Simulation summary

amorphous In-Ga-Zn oxide (In:Ga:Zn = 2:1:3), O atom (bonded to 1 In and 3 Zn; to 1 In and 2 Zn without the defect; 2.95 Å from the defect) at interstitial H (charge -1; as H on metal; nearest metals Zn at 1.7 Å, Zn at 1.7 Å, Zn at 2.6 Å, Zn at 2.7 Å and Zn at 3.0 Å); r2SCAN meta-GGA (remark: not checked against measurements; a learned potential made the glass; usually not the lowest form at this charge; includes a lasting rearrangement of the glass; without the cell's charged background, about 0.2 eV higher per unit of positive charge; with the core hole its sign may differ); initial-state O 1s binding-energy shift (relative to its element's mean in the defect-free film) -0.11 eV; initial-state O 1s binding-energy shift (relative to the same atom without the defect) 0.29 eV
uncovered (111) face of iridium, band of the C-H stretch of CH bonded to two C and Ir (the higher in wavenumber of 2 such; 4 modes per cell) at the reacting site after the step RuCp2 → Ru(C5H5)* + C5H5*, slab model with a cell area of 1.0 nm²; r2SCAN+rVV10 (remark: such values missed their lab check in r2SCAN+rVV10; the product may have lower forms); harmonic wavenumber of the band's lowest mode 3151 cm-1; harmonic wavenumber of the band's highest mode 3180 cm-1
clean Au(111) single-crystal surface, ordered monolayer of the sulfonic acid C12H26O3S (R-SO3H → RSO3* + ½ H2, R = dodecyl); rev-vdW-DF2 (remark: this kind of calculation missed its lab check; without the herringbone reconstruction); packing density with the lowest energy per molecule (out of 3.43, 3.92 and 4.58) 4.58 molecules/nm²
aqueous-phase hydrolysis of the Al-N linkage by water in the Al(OH)2(H2O)-NH2 cluster representing AlN, pure-water hydrolysis, 3 explicit water molecules added; ωB97M-V/SMD//B3LYP-D4 (remark: this method missed its lab check; includes the metal's uptake of water; the metal may hold too few waters); electronic energy of the reactant complex relative to the separated reactants -55.1 kJ/mol; electronic energy of the transition state relative to the separated reactants (Al-N breaks) -9.5 kJ/mol; electronic energy of the product complex relative to the separated reactants -60.4 kJ/mol
a single Ta adatom on bare Ge(100), with buckled dimers (p(2×2)), including any reaction with the surface; HSE06+D3(BJ)//r2SCAN+rVV10 (remark: the same calculation in r2SCAN+rVV10 missed its lab check; may include a change of the surface itself; an atom lies within the surface; it reacts with the surface, and a lower structure may well be missing); binding energy against the free atom (positive if bound) 7.16 eV
•Si≡(Ge,O,Si) dangling bond near the interface of the HfO2/SiO2/Si0.75Ge0.25(001) stack with the Si0.75Ge0.25 strained to Si, 0.6 Å into the Si0.75Ge0.25 from interface 1, the upper (001) face of Si0.75Ge0.25 against SiO2, total charge 0, reaction: Si-H + H2S → Si-SH + H2; HSE06 hybrid DFT (remark: one path at one site in one model; the molecule starts bonded to another atom; an end point may not be fully relaxed; the reactants have a lower arrangement; not checked against measurements); forward barrier 3.52 eV
surface step Si3H8* + Br* → SiH3SiH2SiH2* + HBr* on the Si-terminated Mo3Si(110) surface carrying 7.4 preadsorbed Br per nm², periodic surface cell of 1.35 square nanometres; optB88-vdW//rev-vdW-DF2 (remark: the same calculation in rev-vdW-DF2 missed its lab check on clean surfaces' barriers; the barrier may be too high, as the path starts above the reactants' lowest state; the layer rearranges into a higher form than its reference, and a lower one may exist); reverse activation barrier from the separately adsorbed products 1.98 eV
uncovered (111) face of palladium, Si atom (bonded to N and 3 C) of intact adsorbed SiMe3(NMe2), surface coverage 0.95 nm⁻²; RPBE ΔSCF on r2SCAN+rVV10 geometries (remark: not checked against measurements); core-level Si 2p3/2 binding-energy shift (relative to Si bonded to N and 3 C in gaseous SiMe3(NMe2), after adding the adsorbate-free surface's work function) -0.06 eV